Simulation summary

compound & symmetry & functional & plasma frequency [eV] & v_F,rms [×10⁵ m/s] & ρ_0 × λ [×10⁻¹⁶ Ω m²] & smallest intraband plasma frequency [eV] & largest principal plasma frequency [eV] & resistivity × MFP along the best axis [×10⁻¹⁶ Ω m²] \\
\hline
orthorhombic La5RuGa2 & Pbam & DFT (r2SCAN) & 2.11 & 2.45 & 28.9 & 2.03 & 2.25 & 27.6 \\
monoclinic YbGa4 & C2/m & DFT (r2SCAN) & 3.31 & 5.75 & 28.1 & 2.31 & 3.76 & 22.7 \\